Simulation summary

compound; system; method; remark; net areal density of Ir atoms added per cycle at 100 °C [atoms/nm²]; net areal density of Ir atoms added per cycle at 300 °C [atoms/nm²]; net areal density of Ir atoms added per cycle at 400 °C [atoms/nm²]
thermal ALD of Ir on Ir(111) from Ir(C2H4)2Cp, then CH3OH; doses: 10 Pa for 2 s then 100 Pa for 10 s, with 5 s purges; a mean-field microkinetic model on optB88-vdW//rev-vdW-DF2 (worse than guessing on published processes); "this model missed its lab check; the model has no sink for the precursor's carbon, so any that stays limits growth; no growth of Ir, with solid C favoured; that may be false, as this functional puts deposition too far uphill"; 0.00; 0.00; 0.00